Calculated properties

AlB$_3$N$_4$ (No. 115), +3.6% equibiaxial strain in (001); SG4; calculated bandgap 2.85 eV
Sn6SiO8 (F-43m), +2.25% shear strain between [110] and [001]; LDA; calculated bandgap 1.63 eV
AgAuI$_2$ (No. 194), fixed KAuI$_2$ cell; r²SCAN; calculated bandgap 1.56 eV
Ca$_3$Al$_2$As$_4$ (No. 15), +1.2% equibiaxial strain in (010); HSE; calculated bandgap 1.76 eV